Simulation summary

GGA-PBEsol run on Ta (space group Im-3m, #229), F_i at the ⟨100⟩ edge dislocation, b = ⟨100⟩, ξ ∥ ⟨011⟩, (011) glide plane, defect repeated periodically every 9.3 Å along the line finished: F nearest-neighbour distance at the dislocation core = 2.14 Å, Löwdin atomic charge of F at the dislocation core = -0.32 e, distance r from the core center, most stable site = 2.2 Å, excess Voronoi volume of its most stable site in the clean dislocation core = 9.8 %
r²SCAN run on SiC (space group F-43m, #216), interstitial fluorine at the 90° Shockley partial with an silicon core, Burgers vector 1/6⟨112⟩, line along ⟨110⟩, glide plane (111), core structure: glide set, with the double-period reconstruction, one defect per 12.3 Å of line finished: nearest-neighbor distance of F in bulk, q = +1 = 1.52 Å, Lowdin charge of F, bulk defect in charge state +1 = -0.26 e